rhombohedral HgZnSeTe(11$\bar{2}$0) (space group R3m), film 4.3 angstroms in thickness by HSE06 hybrid DFT → calculated band gap 2.41 eV
orthorhombic PdPt$_3$S$_4$ (space group Fmmm), Pd$_{Pt}$ (q = 0) center (site 2 of 2), 24 atoms/cell by r2SCAN meta-GGA → mean radial displacement of the defect's first coordination shell (positive outward) 0.010 Å, maximum host-atom displacement Δr$_{max}$ 0.011 Å
tetragonal TaNbRu$_2$(110) (space group P4/mmm), film 8.7 angstroms in thickness by r2SCAN meta-GGA → work function 4.69 eV
BiSbTe3 (space group P2/m), sheet, 2 layers by HSE06@PBE → IP 4.87 eV
cubic H$_4$NBr(110) (space group P$\bar{4}$3m), film 11.2 angstroms in thickness by PBE0@PBE → calculated band gap 5.68 eV
orthorhombic Ga$_5$P$_4$Sb (space group Imm2) by DFT (PBE) → lattice parameter a 3.990 Å, b-axis length 19.96 Å, unit-cell edge length c 5.631 Å, volumetric mass density 4.400 g/cc, ⟨d$_{NN}$⟩ 2.409 Å, shortest interatomic distance 2.379 Å
ZrNBr (space group R-3m), sheet, 3 layers by PBE+D3(BJ) → ⟨d$_{NN}$⟩ 2.390 Å, thickness d from the bottommost to the topmost atom 26.05 Å, mean layer spacing 9.743 Å
Ga$_2$TeSe, Te$_{Ga}$ (q = 0) center (next to 1 Ga and 3 Te) in a sheet, 36 atoms/cell by DFT (PBE) (remark: doubtful) → work function 4.59 eV
orthorhombic ScTaB$_4$ (space group Pmmm), C$_{i}$ (q = 0) center, 24 atoms/cell by DFT (PBEsol) → density of states N(E) averaged over approximately E$_F$ ± 0.4 eV 0.175 states/eV per atom
monoclinic Ta$_2$NbW$_3$ (space group Pm) by PET-OMat-S (machine-learned potential) → ΔE$_{mix}$ vs. Amm2 NbW and Amm2 TaW -8.720 meV atom⁻¹
orthorhombic CaZrSi$_2$(010) (space group Amm2), film 8.2 angstroms in thickness by MACE-MPA-0 (machine-learned potential) → γ$_{surf}$ 1.35 J/m²
NiPtGeSi (space group Pmn21), (100) surface, 5.3 Å film by DFT (PBEsol) → work function 4.73 eV
trigonal ScInN$_2$ (space group P$\bar{3}$m1), V$_{Sc}$ (q = 0) center (site 1 of 2), 36 atoms/cell by DFT (PBEsol) (remark: doubtful) → net spin magnetization integrated over the cell 1.001 Bohr magnetons
monoclinic Ga$_7$FeSe$_8$ (space group Cm), far configuration by MACE-MPA-0+D3(BJ) (machine-learned potential) → pair interaction energy (negative = attractive) -0.119 eV
trigonal Hg$_3$Zn$_3$Te$_5$Se (space group P31m) by DFT (PBEsol) → E$_{form}$ -0.26 eV/atom
pyrite-type MgTe$_2$(111), film 12.3 angstroms in thickness by LAK → electron affinity χ 4.80 eV
β-Ge$_3$N$_4$(0001) (space group P6$_3$/m), film 7.7 angstroms in thickness by HSE06@PBE → IP 6.79 eV
Hf5CN4 (space group Immm), Cl substituting for N (site 2 of 2), 12.5% Cl by PW91 → density of states N(E) averaged over approximately E$_F$ ± 0.4 eV 0.285 states/eV per atom
rhombohedral WMoB$_4$(11$\bar{2}$0) (space group R3m), film 9.0 angstroms in thickness by DFT (PBEsol) → ⟨d$_{NN}$⟩ 1.900 Å, z$_{max}$ − z$_{min}$ of the slab's atomic positions 7.673 Å, shortest interatomic distance 1.661 Å
rhombohedral Sn$_2$STe(11$\bar{2}$0) (space group R$\bar{3}$m), film 4.3 angstroms in thickness by optB88-vdW → electron affinity χ 3.70 eV
trigonal HfZr$_2$N$_3$ (space group P$\bar{3}$m1), V$_{N}$ (q = 0) center (next to 6 Zr), 24-atom cell, chemical potentials of the pure elements by AM05 (remark: doubtful: it includes the strain energy of another functional's geometry) → E$_{form}$ 3.64 eV
rhombohedral LaYAl$_2$O$_6$ (space group R32), La$_{Y}$ (q = 0) center, 40 atoms/cell by DFT (PBE) → mean radial displacement of the defect's first coordination shell (positive outward) 0.112 Å, maximum host-atom displacement Δr$_{max}$ 0.112 Å
orthorhombic PdAuSn$_8$(010) (space group C222), film 17.3 angstroms in thickness by r2SCAN meta-GGA → γ$_{surf}$ 0.42 J/m²
CoFe, (110) film, about 10 Å thick, with Al for the outermost Fe by r2SCAN meta-GGA → net spin moment 1.62 Bohr magnetons per atom
Bi$_2$BrCl$_2$I$_3$, 2D sheet by DFT (PBE) → ΔE$_{mix}$ vs. isostructural 2D Bi$_2$Br$_3$I$_3$ and 2D Bi$_2$Cl$_3$I$_3$ 0.034 meV atom⁻¹
β-SbO$_2$(001) (space group C2/c), film 6.5 angstroms in thickness by DFT (PBEsol) → work function 5.10 eV
cubic Ba$_2$TiSnO$_6$ (space group Fm$\bar{3}$m), Ga$_{Sn}$ center, on 1 of 4 sublattice sites by PET-MAD-S 1.6+D3(BJ) (machine-learned potential) → substitution energy 1.06 eV
Hf$_3$S$_5$Se, As$_{S}$ center (site 1 of 2) in a sheet, 20% As substitution by SCAN (remark: doubtful) → work function 6.33 eV
trigonal Al$_2$PAs (space group P3m1), Cd$_{Al}$ center (site 4 of 6), on 1 of 24 sublattice sites by DFT (PBE) (remark: doubtful: the moment doesn't fit the electron count, so bands are partly filled on this k-mesh) → net spin magnetization integrated over the cell 0.552 Bohr magnetons, largest on-site spin moment 0.105 Bohr magnetons
NiCuAl (space group Cm) by r2SCAN meta-GGA (remark: doubtful: it includes the strain energy of another functional's geometry) → E$_{form}$ -0.26 eV/atom
orthorhombic Zr$_3$Ru$_2$WSi$_3$ (space group Amm2) by DFT-LDA (remark: doubtful: it includes the strain energy of another functional's geometry) → ΔE$_{mix}$ vs. P$\bar{6}$2m ZrRuSi and P$\bar{6}$2m ZrWSi -36.83 meV atom⁻¹
monoclinic ScTaS$_6$ (space group Pm), 2D sheet, 1 monolayer by r²SCAN+D3(BJ) → E$_{form}$ -1.15 eV/atom